Computed values

Task: estimate the r²SCAN+rVV10 result for the clean GaAs(110) surface after uptake of 3.0 H atoms/nm² (A = 1.35 nm² per surface cell).
Answer: mean Bader charge before modification of surface Ga bonded to 1 H of the added atoms 0.68 e, post-modification mean Bader charge of surface Ga bound to 1 added H 0.88 e, pre-modification average Ga–As back-bond distance (bonds that remain unbroken) at surface Ga sites that bind 1 added H 2.416 Å and mean Ga–As back-bond length after modification, intact back bonds of surface Ga bonded to 1 added H 2.467 Å

Task: estimate the r²SCAN+rVV10 result for amorphous Ta2O5 with OH (rearranged, 4.7 HCl adsorbed per nm²) (A = 1.27 nm² per surface cell) (remark: a rebuilt layer, which a real surface needn't reach; one patch of a glass that a learned potential made; the starting surface has a lower form).
Answer: mean Bader charge before modification of surface Ta bonded to 1 Cl of the added atoms 3.02 e, post-modification mean Bader charge of surface Ta bound to 1 added Cl 2.99 e, pre-modification average Ta–O back-bond distance (bonds that remain unbroken) at surface Ta sites that bind 1 added Cl 1.978 Å and mean Ta–O back-bond length after modification, intact back bonds of surface Ta bonded to 1 added Cl 1.991 Å

Q: What does r²SCAN+rVV10 give for C54-TiSi2(001), restructured from the clean surface, after adsorbing 7.7 O per nm² (A = 1.57 nm² per surface cell) (remark: a rebuilt layer, which a real surface needn't reach)?
A: The mean Bader charge before modification of surface Si bonded to 1 O of the added atoms is -0.61 e, the post-modification mean Bader charge of surface Si bound to 1 added O is 0.40 e, the mean length of the intact back bonds to Si, Ti before the modification (surface Si bonded to 1 O of the added atoms) is 2.509 Å and the mean length of the intact back bonds to Si, Ti after the modification (surface Si bonded to 1 O of the added atoms) is 2.603 Å.

Task: estimate the r²SCAN+rVV10 result for the β-Si3N4(0001) surface with OH and NH densities of 6.0 and 6.0 per nm², after 5.3 HF per nm² were adsorbed (A = 1.50 nm² per surface cell) (remark: a rebuilt layer, which a real surface needn't reach; the starting surface has a lower form).
Answer: mean Bader charge before modification of surface Si bonded to 1 F of the added atoms 3.23 e, post-modification mean Bader charge of surface Si bound to 1 added F 3.28 e, pre-modification average Si–N back-bond distance (bonds that remain unbroken) at surface Si sites that bind 1 added F 1.735 Å and mean Si–N back-bond length after modification, intact back bonds of surface Si bonded to 1 added F 1.716 Å

Q: What does r²SCAN+rVV10 give for TaN(100) slab (cubic polymorph), initially bare, with H surface coverage of 10.4 atoms per square nanometre (A = 0.77 nm² per surface cell) (remark: a rebuilt layer, which a real surface needn't reach; the slab may be too thin; the starting surface has a lower form)?
A: The mean Bader charge before modification of surface Ta bonded to 2 H of the added atoms is 1.90 e, the post-modification mean Bader charge of surface Ta bound to 2 added H is 1.80 e, the pre-modification average Ta–N back-bond distance (bonds that remain unbroken) at surface Ta sites that bind 2 added H is 2.182 Å and the mean Ta–N back-bond length after modification, intact back bonds of surface Ta bonded to 2 added H is 2.207 Å.

Task: estimate the r²SCAN+rVV10 result for the Ru(10-10) surface carrying 8.7 adsorbed hydrogen atoms per nm², with no termination before adsorption (A = 0.92 nm² per surface cell) (remark: its electronic state is in doubt; r2SCAN+rVV10's magnetism here may be an artefact).
Answer: mean Bader charge before modification of surface Ru bonded to 2 H of the added atoms -0.04 e, post-modification mean Bader charge of surface Ru bound to 2 added H 0.16 e, initial mean bond distance to back-bonded Ru neighbours, intact bonds, for surface Ru that takes up 2 added H 2.627 Å and average length of the unbroken Ru–Ru back bonds after surface modification, for surface Ru atoms with 2 added H attached 2.657 Å

Task: estimate the r²SCAN+rVV10 result for initially bare tetragonal SrTiO3(001), SrO-ended, after adsorbing 5.0 HCl per nm² (1.21 nm² cell) (remark: a rebuilt layer, which a real surface needn't reach).
Answer: mean Bader charge before the modification, lifted surface Sr bonded to 4 Cl of the added atoms 1.61 e, mean q_Bader(Sr) after modification, lifted surface Sr bonded to 4 added Cl atoms 1.62 e, average length of the intact Sr–O back bonds before surface modification (lifted surface Sr bonded to 4 added Cl) 2.754 Å and average length of the remaining back bonds to O on the modified surface, for lifted surface Sr binding 4 added Cl 2.447 Å

Q: What does r²SCAN+rVV10 give for the clean ZrN(100) surface after uptake of 9.5 S atoms/nm² (A = 0.84 nm² per surface cell) (remark: a rebuilt layer, which a real surface needn't reach; the slab may be too thin)?
A: The mean Bader charge before modification of surface Zr bonded to 2 S of the added atoms is 1.99 e, the post-modification mean Bader charge of surface Zr bound to 2 added S is 2.29 e, the pre-modification average Zr–N back-bond distance (bonds that remain unbroken) at surface Zr sites that bind 2 added S is 2.293 Å and the mean Zr–N back-bond length after modification, intact back bonds of surface Zr bonded to 2 added S is 2.259 Å.

Task: estimate the r²SCAN+rVV10 result for GaN (10-10) slab with every top Ga bonded to one NH2 and every top N to one H, plus 6.1 adsorbed HF per nm² (A = 0.99 nm² per surface cell).
Answer: mean Bader charge before modification of surface N bonded to 1 H of the added atoms -1.31 e and post-modification mean Bader charge of surface N bound to 1 added H -1.24 e

Q: What does r²SCAN+rVV10 give for initially bare Ir(100), after adsorbing 10.2 Cl per nm² (1.18 nm² cell)?
A: The mean Bader charge before modification of surface Ir bonded to 1 Cl of the added atoms is -0.06 e, the post-modification mean Bader charge of surface Ir bound to 1 added Cl is 0.19 e, the initial mean bond distance to back-bonded Ir neighbours, intact bonds, for surface Ir that takes up 1 added Cl is 2.673 Å and the average length of the unbroken Ir–Ir back bonds after surface modification, for surface Ir atoms with 1 added Cl attached is 2.677 Å.

Task: estimate the r²SCAN+rVV10 result for the Nb(110) surface carrying 19.6 adsorbed fluorine atoms per nm², with no termination before adsorption (A = 0.92 nm² per surface cell) (remark: a rebuilt layer, which a real surface needn't reach).
Answer: mean Bader charge before the modification, lifted surface Nb bonded to 6 F of the added atoms -0.10 e and mean q_Bader(Nb) after modification, lifted surface Nb bonded to 6 added F atoms 3.10 e

Task: estimate the r²SCAN+rVV10 result for the Pd(111) surface carrying 5.1 adsorbed fluorine atoms per nm², with no termination before adsorption (A = 0.79 nm² per surface cell) (remark: its electronic state is in doubt; r2SCAN+rVV10's magnetism here may be an artefact).
Answer: mean Bader charge before modification of surface Pd bonded to 1 F of the added atoms -0.04 e, post-modification mean Bader charge of surface Pd bound to 1 added F 0.19 e, initial mean bond distance to back-bonded Pd neighbours, intact bonds, for surface Pd that takes up 1 added F 2.754 Å and average length of the unbroken Pd–Pd back bonds after surface modification, for surface Pd atoms with 1 added F attached 2.746 Å

Q: What does r²SCAN+rVV10 give for HCl-modified AlN(0001) (4.0 HCl adsorbed per nm², top Al initially 75% NH2-capped and 25% NH3-capped) (A = 1.00 nm² per surface cell) (remark: the polar slab has an unscreened field)?
A: The mean Bader charge before the modification, lifted surface N bonded to 1 H of the added atoms is -1.53 e and the mean q_Bader(N) after modification, lifted surface N bonded to 1 added H atoms is -1.12 e.

Task: estimate the r²SCAN+rVV10 result for initially bare 4H-SiC(11-20), after adsorbing 1.9 Br per nm² (1.07 nm² cell).
Answer: mean Bader charge before modification of surface Si bonded to 1 Br of the added atoms 2.76 e, post-modification mean Bader charge of surface Si bound to 1 added Br 2.87 e, pre-modification average Si–C back-bond distance (bonds that remain unbroken) at surface Si sites that bind 1 added Br 1.796 Å and mean Si–C back-bond length after modification, intact back bonds of surface Si bonded to 1 added Br 1.871 Å

Task: estimate the r²SCAN+rVV10 result for the Au(111) surface carrying 1.1 adsorbed chlorine atoms per nm², with no termination before adsorption (A = 0.87 nm² per surface cell).
Answer: mean Bader charge before modification of surface Au bonded to 1 Cl of the added atoms -0.04 e, post-modification mean Bader charge of surface Au bound to 1 added Cl 0.08 e, initial mean bond distance to back-bonded Au neighbours, intact bonds, for surface Au that takes up 1 added Cl 2.907 Å and average length of the unbroken Au–Au back bonds after surface modification, for surface Au atoms with 1 added Cl attached 2.948 Å

Task: estimate the r²SCAN+rVV10 result for Cl-terminated Ge(100)-(2×1), one Cl per dimer atom, after substituting F for 3.1 Cl per nm² (A = 1.28 nm² per surface cell).
Answer: mean Bader charge before modification of surface Ge bonded to 1 F of the added atoms 0.52 e, post-modification mean Bader charge of surface Ge bound to 1 added F 0.72 e, initial mean bond distance to back-bonded Ge neighbours, intact bonds, for surface Ge that takes up 1 added F 2.473 Å and average length of the unbroken Ge–Ge back bonds after surface modification, for surface Ge atoms with 1 added F attached 2.472 Å